DFT results

Q: What does r²SCAN ΔSCF on r²SCAN+rVV10 geometries give for a C atom (bonded to 2 F and 2 C; one of 4 alike) of intact adsorbed octafluorocyclobutane on clean C54 TiSi₂(001) surface (coverage 0.64 per nm²) (remark: not checked against measurements; the thin slab distorts; the surface is metastable, as it has a lower form; at best metastable, as a reacted form is lower)?
A: The core-level C 1s binding-energy shift (relative to C bonded to 2 F and 2 C in gaseous C4F8, after adding the adsorbate-free surface's work function) is -2.43 eV, the initial-state part of the C 1s shift (relative to C bonded to 2 F and 2 C in gaseous C4F8, after adding the adsorbate-free surface's work function) is 0.39 eV and the final-state (screening) part of the C 1s shift (relative to C bonded to 2 F and 2 C in gaseous C4F8, after adding the adsorbate-free surface's work function) is -2.82 eV.

Task: estimate the harmonic transition-state theory on optB88-vdW//rev-vdW-DF2 result for the reaction Ru(Me-amd)2(CO)2* → Ru(CH3NC(CH3)NCH2)(Me-amd)(CO)2* + H* on Ru(0001) (Me-amd: N,N'-dimethylacetamidinate) (remark: the same calculation in rev-vdW-DF2 missed its lab check on barriers).
Answer: log10 of the forward rate constant in s⁻¹ at 200 °C 9.0, log10 of the forward rate constant in s⁻¹ at 300 °C 9.7, log10 of the forward rate constant in s⁻¹ at 400 °C 10.3 and log10 of the reverse rate constant in s⁻¹ at 300 °C, per site at unit coverages 5.5

Q: What does rev-vdW-DF2//r²SCAN+rVV10 give for AlN(101̄0) with 1.1 × 10¹⁴ NH₂ cm⁻² replaced by Br, starting from one NH₂ per top Al and one H per top N (0.93 nm² cell)?
A: The change in the vacuum level from the unmodified surface, with potentials aligned deep in the slab is 0.48 eV.

Task: estimate the DFT-PBEsol result for CoAl (Pm-3m) (in tension along [221], other stresses relaxed).
Answer: true tensile stress at 1% strain 3.28 GPa, true tensile stress at 2.5% strain 7.84 GPa, true tensile stress at 5% strain 14.3 GPa, true tensile stress at 7.5% strain 19.5 GPa, true tensile stress at 10% strain 23.5 GPa and true tensile stress at 12.5% strain 26.5 GPa

Q: What does DFT-PBEsol give for the band of the antisymmetric deformation of CH3 bonded to Si (6 modes per cell) at the reacting site before the step O-SiMe3* + AlMe2(OiPr) → O-AlMe(OiPr)* + SiMe4 (earlier: SiMe3(NMe2) binds at O-H and loses NMe2 as HNMe2) on α-cristobalite SiO2(101) with 4.9 single silanols per nm² (1.6 nm² cell) (remark: not checked against measurements; rough, from few k-points)?
A: The in-plane IR intensity per cell (x + y) is 6.5 km/mol.

Task: estimate the DFT-r2SCAN result for Se_C in 4H-SiC (P6₃mc) (4H polytype, charge 0, on the C site with 4 Si at 1.88 to 1.90 Å, atom: Si with 3 C at 1.86 Å, 1 Se at 2.47 Å and 3 Si at 2.50 to 2.51 Å, 2.5 Å from the defect).
Answer: net Bader charge on Si in the ground state 1.98 e and shift in the QTAIM atomic charge of Si from its value in the defect-free crystal -0.76 e

Task: estimate the DFT-r2SCAN result for the Hᵢ–Mg_Al center in alpha-Al₂O₃ (net spin 1 μB at charge -1 and 0 μB at charge -2, in a metastable form at charge -1) (remark: one charge is never the lowest (negative U); the pair isn't bound at some charges; such barriers missed their lab check, and real ones can be far lower).
Answer: classical electron-capture energy barrier from the crossing of the configuration-coordinate curves, initial charge -1 0.01 eV, electron capture barrier from Marcus theory (initial charge state -1) 0.00 eV and Marcus barrier height for hole trapping at the defect with charge -2 0.47 eV

Q: What does r²SCAN+rVV10 give for a slab model of the tetragonal Hf₀.₅Zr₀.₅O₂ (101) surface (P42/nmc, free-standing, 6 cation layers) (indexed on a 3.6 × 3.6 × 5.2 Å cell, Hf and Zr in alternate planes, with 2 H2O taken up on each face, doped with 2 Y for Hf and 1 O vacancy per 45 Å² cell, dopants in the second cation layer at the face with the higher vacuum level before doping) (remark: not checked against measurements; sensitive to the arrangement of H; the k-mesh can miss a band edge)?
A: The E_vac − E_VBM at the face with the higher vacuum level before doping is 6.83 eV, the ionization potential, face with the lower vacuum level before doping is 6.10 eV, the EA, face with the higher undoped vacuum level is 2.76 eV, the electron affinity on the side that had the lower vacuum level in the undoped film is 2.04 eV and the calculated band-gap energy (counting any surface states) is 4.06 eV.